Calculated properties

* NiO8I2, freestanding sheet: PBEsol ionisation energy 7.94 eV
* Ga4Sb3As (P-43m, no. 215): r2SCAN+SOC (remark: doubtful) N(E) within ~0.2 eV of E_F 0.017 states/eV per atom
* spinel Si3N4, at 8 GPa: GFN1-xTB (tight binding) hole conductivity effective mass (directional harmonic mean) 0.905 m_0
* CrSSe, freestanding sheet: MS2 (remark: doubtful) electron work function 6.04 eV